Calculated properties

Crystal	Space group	System	Functional	Remark	top zone-centre optical mode [cm-1]
rhombohedral CaYAsS	R3m, rhombohedral	-	DFT (PBEsol)	without LO-TO splitting	237
rhombohedral MgZrO₃	R3̄c, rhombohedral	-	r2SCAN+D3(BJ)	without LO-TO splitting	758
orthorhombic TeOF₂	Pca2₁, orthorhombic	-	SevenNet-0+D3(BJ) (machine-learned potential)	without LO-TO splitting	688
monoclinic K₃NaZn₂Se₄	Cm, monoclinic	-	PET-MAD-S 1.6 (machine-learned potential)	without LO-TO splitting	225
orthorhombic Sc₂HfN	Immm, orthorhombic	-	r2SCAN meta-GGA	without LO-TO splitting	503
monoclinic GaAl₂N₂Sb	P2₁, monoclinic	-	PET-OMAD-S (machine-learned potential)	without LO-TO splitting	641
IrPt4	I4/m	-1% uniaxial strain along [110]	r2SCAN meta-GGA	without LO-TO splitting	178
rhombohedral ordered Sn₀.₂Ge₀.₈	R3m, rhombohedral	uniaxial strain ε = -0.8% along [0001]	PET-OMat-S (machine-learned potential)	without LO-TO splitting	268